Computed values

Ni2CuIn in I4/mmm, (100) surface, 5.8 Å film; optB88-vdW; average DOS within approximately ±0.2 eV of the Fermi level 0.595 states/eV per atom
Ag3Au2 (100) in Fdd2, no. 43, film 9.7 angstroms in thickness; r2SCAN (remark: doubtful); average DOS within approximately ±0.2 eV of the Fermi level 0.240 states/eV per atom
Ir2HfSc in P4/mmm, no. 123; r2SCAN; average DOS within approximately ±0.2 eV of the Fermi level 0.432 states/eV per atom; mean Fermi speed 5.504 10⁵ m/s
ZrYHCl in R3m, no. 160; r2SCAN; average DOS within approximately ±0.2 eV of the Fermi level 0.972 states/eV per atom; mean Fermi speed 1.613 10⁵ m/s
TaWVC3 in P3m1, no. 156; rev-vdW-DF2; average DOS within approximately ±0.2 eV of the Fermi level 0.500 states/eV per atom
InPt4 (001) in Imma, no. 74, film 13.9 angstroms in thickness; r2SCAN; average DOS within approximately ±0.2 eV of the Fermi level 0.740 states/eV per atom
Al5Ni2PtCo2 (110) in P4/mmm, no. 123, film 6.0 angstroms in thickness; HSE06; average DOS within approximately ±0.2 eV of the Fermi level 0.395 states/eV per atom
ZnCuBa2 in Amm2, no. 38; HSE06; average DOS within approximately ±0.2 eV of the Fermi level 0.676 states/eV per atom; mean Fermi speed 4.116 10⁵ m/s